Simulation summary

cubic Co<sub>7</sub>Ir [Fm-3m, cubic], in the IrRh<sub>7</sub> lattice; HSE06; frequency of the lowest Γ-point optical mode (negative values denote imaginary frequencies): 59.19 cm-1
monoclinic CsNbRb<sub>2</sub>Se<sub>3</sub>Te [Cm, monoclinic], +2% strain applied along the [010] axis; PBEsol; frequency of the lowest Γ-point optical mode (negative values denote imaginary frequencies): 29.94 cm-1
rhombohedral mercury oxide (HgO) [R3m, rhombohedral]; MACE-MPA-0 (machine-learned potential) (remark: doubtful: it relaxed to a cell whose proportions differ from the given one's by over 8%); frequency of the lowest Γ-point optical mode (negative values denote imaginary frequencies): 13.28 cm-1
rhombohedral FeNb<sub>2</sub>V<sub>3</sub> [R-3m, rhombohedral], biaxially strained by -3% in the (0001) plane; r2SCAN; frequency of the lowest Γ-point optical mode (negative values denote imaginary frequencies): 165.8 cm-1
CdZrSeO6 [P312]; HSE06; frequency of the lowest Γ-point optical mode (negative values denote imaginary frequencies): 51.48 cm-1
Zn3BN3 [P4/mmm]; MACE-MPA-0 (machine-learned potential); frequency of the lowest Γ-point optical mode (negative values denote imaginary frequencies): 53.35 cm-1
trigonal Al<sub>2</sub>AsBi<sub>2</sub>Ga [P3m1, trigonal]; PBEsol; frequency of the lowest Γ-point optical mode (negative values denote imaginary frequencies): 22.24 cm-1; isotropic average of the lattice thermal conductivity tensor at 300 K: 5.270 W m⁻¹ K⁻¹; κ<sub>L</sub> (⊥ c, 300 K): 6.247 W m⁻¹ K⁻¹; mean κ<sub>lat</sub> of the monoisotopic crystal at T = 300 K: 5.282 W m⁻¹ K⁻¹
tetragonal GaSnZn<sub>5</sub> [P4/mmm, tetragonal]; HSE06; frequency of the lowest Γ-point optical mode (negative values denote imaginary frequencies): 35.68 cm-1
orthorhombic BiGaInP [P222<sub>1</sub>, orthorhombic]; PET-OMAD-S (machine-learned potential); frequency of the lowest Γ-point optical mode (negative values denote imaginary frequencies): 32.11 cm-1
rhombohedral AuMnS<sub>2</sub> [R-3m, rhombohedral], in the AuCoS<sub>2</sub> lattice; r2SCAN (remark: doubtful: the cells may be in different spin or electronic states, so their differences needn't come from the stated change); frequency of the lowest Γ-point optical mode (negative values denote imaginary frequencies): 88.05 cm-1
In4NP2As [R3m], at 2 GPa; PBEsol; frequency of the lowest Γ-point optical mode (negative values denote imaginary frequencies): 32.89 cm-1
rhombohedral LaO<sub>6</sub>Ra<sub>2</sub>Sb [R-3, rhombohedral], -1.5% strain applied along the [11-20] axis; PBEsol; frequency of the lowest Γ-point optical mode (negative values denote imaginary frequencies): -26.91 cm-1; direction-averaged optical dielectric constant: 4.477; orientationally averaged refractive index in the long-wavelength limit: 2.116
FePtRhGe [F-43m]; r2SCAN; frequency of the lowest Γ-point optical mode (negative values denote imaginary frequencies): -36.99 cm-1
monoclinic Pb<sub>6</sub>SSe<sub>5</sub> [C2/m, monoclinic]; r2SCAN; frequency of the lowest Γ-point optical mode (negative values denote imaginary frequencies): 13.60 cm-1
monoclinic sodium hydrogen selenide (NaHSe) [P2<sub>1</sub>/m, monoclinic]; HSE06; frequency of the lowest Γ-point optical mode (negative values denote imaginary frequencies): 52.59 cm-1
monoclinic LuO<sub>4</sub>W [P2/c, monoclinic], biaxially strained by +2.4% in the (010) plane; r2SCAN; frequency of the lowest Γ-point optical mode (negative values denote imaginary frequencies): 84.63 cm-1